First-principles data

A Ga dopant on a Zr site paired with a Ge dopant on a Zr site (Ga_Zr–Ge_Zr) in monoclinic zirconium dioxide (q = -1) was studied in r²SCAN (remark: such values missed their lab check), where its initial-state O 1s binding-energy shift from the perfect crystal (one atom 7.0 Å from the defect's centre) equals -0.26 eV.